compound; symmetry; system; theory; remark; result
gas-phase Hf-atom loss from the Hf(NH2)⁺ cation to form NH2⁺; -; -; ωB97M-V//ωB97X-D3(BJ); "not checked against measurements; spin-contaminated; an atom's spin-orbit lowering may be too small"; D(0 K) 9.26 eV
F_O in amorphous In-Zn oxide (In:Zn = 5:1); -; O site originally coordinated by three In at 2.10, 2.11 and 2.15 Å, Fermi level at the CBM, relative to ½F2 and ½O2; DD-PBE0; "a learned potential made the glass; not checked against measurements; one site in one model; may include the glass's own relaxation"; formation energy at charge +1 -1.33 eV
interstitially incorporated Ca in H-containing amorphous SiBCN (8% H); -; EF − E_VBM = Eg/2; DD-PBE0 on r2SCAN geometries; "not checked against measurements; the glass is a bond-switching model; no lower charge was tried; the guest binds to a flaw of the glass in some cells"; ground-state charge state 0.00 e
Si(SiH3)F2-SiH3 + CH3CO3H reaction (aqueous Si-Si oxidation, cluster model of Si); -; 3 additional explicit water molecules, 1 M etchant, stepwise oxidation; ωB97M-V/C-PCM//B3LYP-D4; "this method missed its lab check; the change with temperature is unreliable"; log10 of the reaction rate per bond in 1/s from the Eyring equation at 80 °C with 1 M etchant 0.6
α-AlF3; R-3c; interstitial N; DD-RSH-CAM; "a lower state may be missing; the host's gap may be too wide; this method missed its lab check"; "ε(0/+) − Ev 6.31 eV; Ec − ε(0/+) 9.21 eV; ε(-/0) − Ev 10.56 eV; Ec − ε(-/0) 4.95 eV"
alpha-Al2O3; R-3c; P on Al's site, charge -1, spin 1/2, about C3 symmetry, nucleus: O with 3 Al at 1.78 to 1.88 Å, 2.62 Å from the atom with the most spin, mean of 3 alike; hybrid DFT (HSE06); -; local p-channel spin population (PAW-sphere projection) 0.019 electrons
gas-phase dissociative electron attachment e⁻ + TaMeCl → TaMe + Cl⁻; -; -; r2SCAN-D4//ωB97X-D3(BJ); "not checked against measurements; a ground state's spin is unsure"; reaction threshold energy from thermochemistry at 0 K 1.57 eV
gas-phase dissociative electron attachment e⁻ + Si(OH)(OEt)3 → Si(OH)(OEt)2 + OEt⁻; -; -; PBE0-D3(BJ)//ωB97X-D3(BJ); not checked against measurements; reaction threshold energy from thermochemistry at 0 K 3.54 eV
a-SiO2 surface at a coverage of 4.1 Si-CH3 nm⁻²; -; etch step (*O)2Si(CH3)2 + HCl(g) → (*O)2SiCl(CH3) + CH4(g) (HCl replacing CH3), at the silicon atom that originally has 1.64 and 1.65 Å Si-O bonds and 1.84 and 1.85 Å Si-C bonds, losing the 1.84 Å bond, 1.45 nm² per cell; transition-state theory on HSE06-D3(BJ)//r2SCAN+rVV10 with a ωB97M-V cluster correction; "r2SCAN+rVV10 missed its lab check on barriers; may include the release of crowding strain; one patch of a glass that a learned potential made; one site of one small amorphous model"; "log10 of the elementary-step rate per free surface site in s⁻¹ from the gas at p = 1 Torr and T = 25 °C -26.4; log10 of the elementary-step rate per free surface site in s⁻¹ from the gas at p = 1 Torr and T = 250 °C -14.1; log10 of the elementary-step rate per free surface site in s⁻¹ from the gas at p = 1 Torr and T = 600 °C -7.4; log10 k (k in s⁻¹, reaction from the adsorbed state, 25 °C) -21.8; log10 k (k in s⁻¹, reaction from the adsorbed state, 250 °C) -7.6; log10 k (k in s⁻¹, reaction from the adsorbed state, 600 °C) -0.1"
La-doped ferroelectric orthorhombic ZrO2 (Pca2_1) with 12.5% of the cations substituted, the dopants clustered on neighboring sites and charge-compensating vacancies on 3.12% of the O sites; -; fully relaxed Zr28La4O62 supercell, single-domain, x_1 along the long axis and x_3 along P, with P referenced to fluorite; DFT (r2SCAN); "not checked against measurements; the polar phase is strongly distorted"; d33,f of a substrate-clamped film along the c axis 15.98 pm/V
gaseous Ga(O)Me⁻; -; doublet, anion of: methyloxogallium; ωB97X-D3(BJ); -; "zero-point vibrational energy 0.998 eV; lowest harmonic vibrational frequency 77 cm^-1; highest ν_harm 3118 cm^-1"
reaction of RhH(CO)4 with CH3OH to form Rh(CH3O)(CO)4 and H2 in the gas phase; -; -; ωB97X-D3(BJ); -; "first reactant's reacting Rh–H bond length 1.58 Å; Rh-H Mayer BO (reacting bond, reactant 1) 0.78; q_Hirshfeld(Rh) in the first reactant 0.16 e; bond distance d(H–O) (reactant 2, reacting bond) 0.96 Å; H-O Mayer BO (reacting bond, reactant 2) 0.98"
SrTiO3–LaAlO3 perovskite superlattice with (110) orientation; -; 3 and 1 cation planes in turn, stress-free, space group Pmma, pseudocubic axes a ≤ b, single domain at 0 K and fixed strain; DFT (PBEsol); "the same calculation in r2SCAN+rVV10 missed its lab check; its symmetry isn't settled; omits the quantum motion that keeps real SrTiO3 non-polar"; "mean static relative permittivity 132; static dielectric constant perpendicular to the layers 108; static dielectric tensor component εaa 93.5; static κ along the b axis 93.5; static dielectric constant along c 208"
orthorhombic In4PtSr; Cmcm; r2SCAN-optimized geometry with lattice parameters a < c < b; LAK + Boltzmann transport with a constant mean free path; "the same calculation in r2SCAN missed its lab check; a component's sign depends on the scattering that is assumed"; "295 K ordinary Hall coeff. (low field, B along a, − for electrons, + for holes) 0.132 ×10⁻¹⁰ m³/C; ordinary RH at 295 K (H ∥ b, low-field limit, negative if electron-like) 0.603 ×10⁻¹⁰ m³/C; low-field ordinary Hall coefficient RH at 295 K for B ∥ c 2.49 ×10⁻¹⁰ m³/C; ordinary ⟨RH⟩ (295 K, B → 0, orientation average) 1.07 ×10⁻¹⁰ m³/C"
Heusler AlScPd2; -; -; DFT (r2SCAN); "not checked against measurements; the lattice has imaginary phonons at 295 K in one or more functionals"; "Sc s-orbital share of the PDOS at EF 1 %; PDOS_Sc-p(EF)/ΣPDOS(EF) 1 %; percentage Sc d character of the projected density of states at the Fermi level 32 %; Al s-orbital share of the PDOS at EF 3 %; PDOS_Al-p(EF)/ΣPDOS(EF) 26 %; Pd s-orbital share of the PDOS at EF 5 %"
wurtzite-structure AlN alloyed with Sc at 50% cation-site occupancy, Sc atoms filling entire columns along c; -; no external stress, supercell composition Al24Sc24N48; r2SCAN+rVV10; this method missed its lab check; "ε∞,⊥ 5.36; ε∞ parallel to c 5.63"